Computed values

We ran r2SCAN+U on the (110) surface of α-MnMoO4-type CrVO4 [C2/m] (ending in O over O and Cr) and found that its surface energy is 0.66 J/m².

We ran r2SCAN on Ba₂SmReO₆(110) [Fm3̄m] (outermost layer 2 O, subsurface Ba₂SmReO₂) and found that its surface energy is 1.16 J/m².

We ran r2SCAN on Y₄Co₄Ga(001) [C2/m] (outermost layer a half layer of Ga, subsurface Co) and found that its surface energy is 1.46 J/m².

We ran r2SCAN+rVV10 on BaZnGeSe₄(100) [Ama2] (outermost layer a half layer of Ba, subsurface Se) and found that its surface energy is 0.56 J/m².

When LuCuO₂(112̄0) [P6₃/mmc] (outermost layer LuCuO₂, subsurface LuCuO₂) is calculated with r2SCAN, the surface energy is 1.21 J/m².

When monoclinic potassium holmium tungstate(001) (outermost layer O, subsurface O and O) is calculated with r2SCAN, the surface energy is 0.76 J/m².

When the (10-11) surface of CeMg2Ni9 [R-3m] (ending in half a plane of Ce over Ni) is calculated with r2SCAN, the surface energy is 1.92 J/m².

We ran r2SCAN on Ru₂O₅(201̄) [C2/c] (outermost layer O (out of 5 O), subsurface a half layer of Ru, 4 O (out of 5 O) and 2 Ru) and found that its surface energy is 1.09 J/m².

We ran r2SCAN+rVV10 on the (001) surface of Y5AlTe4 [I4/m] (ending in Y5AlTe4 over Y5AlTe4) and found that its surface energy is 0.65 J/m².

We ran r2SCAN on Sc₂TaRu₃(110) [Cmmm] (outermost layer a half layer of Ru, subsurface Sc, Ru and Ta) and found that its surface energy is 2.61 J/m².

When AgInTeSe(010) [Cc] (outermost layer Ag, subsurface InTeSe) is calculated with r2SCAN+rVV10, the surface energy is 0.41 J/m².

When the (100) surface of Ba2MnUO6 [Fm-3m] (ending in half a plane of Ba2O2 over MnUO4) is calculated with r2SCAN+U, the surface energy is 0.97 J/m².

We ran r2SCAN+rVV10 on the (10-14) surface of TlTmS2 [R-3m] (ending in S over TlTm) and found that its surface energy is 0.58 J/m².

When V₈Ru(100) [I4/mmm] (outermost layer 3 V, subsurface V₂Ru) is calculated with r2SCAN, the surface energy is 3.01 J/m².

When VGa(101) [P4/mmm] (outermost layer VGa, subsurface VGa) is calculated with r2SCAN, the surface energy is 1.29 J/m².

We ran r2SCAN on Rb₄Au₇Sn₂(0001) [R3̄m] (outermost layer Rb, subsurface Sn) and found that its surface energy is 0.27 J/m².

When SrBe₁₃(100) [Fm3̄c] (outermost layer a half layer of Sr, subsurface 2 Be) is calculated with r2SCAN, the surface energy is 1.73 J/m².

When the (311) surface of Ca2BiO4 [Fd-3m] (ending in O (out of 4 O) over half a plane of Ca, 3 O (out of 4 O) and Bi) is calculated with r2SCAN, the surface energy is 0.72 J/m².

When SrIrP(100) [P2₁3] (outermost layer Ir, subsurface Sr) is calculated with r2SCAN, the surface energy is 1.36 J/m².

We ran r2SCAN on the (11-20) surface of Sc4AgGaAl2 [R-3m] (ending in Sc4AgGaAl2 over Sc4AgGaAl2) and found that its surface energy is 1.28 J/m².

We ran r2SCAN on TbCo₂Si₂(101) [I4/mmm] (outermost layer a half layer of Tb, subsurface Co) and found that its surface energy is 2.33 J/m².

When SrCoP(001) [P4/nmm] (outermost layer Sr, subsurface P) is calculated with r2SCAN+rVV10, the surface energy is 0.49 J/m².

We ran r2SCAN on ScRh₄In₃(100) [I4/mmm] (outermost layer ScRh₄In₃, subsurface ScRh₄In₃) and found that its surface energy is 1.42 J/m².

When Nb₅Se₄(110) [I4/m] (outermost layer Se, subsurface Nb) is calculated with r2SCAN, the surface energy is 0.60 J/m².

When BaMgBiF(101) [P4/nmm] (outermost layer Bi, subsurface MgF) is calculated with r2SCAN+rVV10, the surface energy is 0.71 J/m².

When the (010) surface of PrNiGe2 [Cmcm] (ending in Ge over Pr) is calculated with r2SCAN, the surface energy is 1.42 J/m².

When K₂Na₂IrO₄(001) [P2₁/c] (outermost layer a half layer of K, subsurface O, Na₂O, KIrO, O, O, KIrO, Na₂O, O and 2 K) is calculated with r2SCAN, the surface energy is 0.51 J/m².

We ran r2SCAN on Zr₃Al₂O(110) [P4₁32] (outermost layer 2 Zr, subsurface 2 Al) and found that its surface energy is 1.86 J/m².

When double perovskite Ca₂ScSbO₆(101̄) (outermost layer O, subsurface O and O) is calculated with r2SCAN, the surface energy is 1.47 J/m².

When the (010) surface of CoAs2 [P21/c] (ending in As over Co) is calculated with r2SCAN, the surface energy is 1.36 J/m².

When ordered HgGe₀.₅Si₀.₅As₂(110) [I4̄] (outermost layer a half layer of HgGe, subsurface As) is calculated with r2SCAN+rVV10, the surface energy is 0.79 J/m².

When the (010) surface of Hf3Ga2Sb [Pbcm] (ending in Hf over Sb) is calculated with r2SCAN, the surface energy is 1.77 J/m².